{"compound": "a-GeSbS (atomic ratio Ge:Sb:S = 29:18:53)", "method": "r2SCAN+rVV10", "remark": "a learned potential made the glass; this method failed its lab check; its conductivities tend to be low", "thermal conductivity (Allen-Feldman, 100 K) [W m-1 K-1]": 0.163, "thermal conductivity (Allen-Feldman, 150 K) [W m-1 K-1]": 0.181, "thermal conductivity (Allen-Feldman, 200 K) [W m-1 K-1]": 0.190, "thermal conductivity (Allen-Feldman, 250 K) [W m-1 K-1]": 0.194, "thermal conductivity (Allen-Feldman, 400 K) [W m-1 K-1]": 0.200, "thermal conductivity (Allen-Feldman, 500 K) [W m-1 K-1]": 0.202}
{"compound": "amorphous Si74Al26 oxynitride with 8% N", "method": "r2SCAN+rVV10", "remark": "a learned potential made the glass", "Born effective charge averaged over Al atoms [e]": 2.63, "Born effective charge averaged over N atoms [e]": -1.94, "Born effective charge averaged over O atoms [e]": -1.66, "Born effective charge averaged over Si atoms [e]": 3.17}